First-principles data

1. LaGa2 in P6/mmm: PBEsol bulk modulus B 75 GPa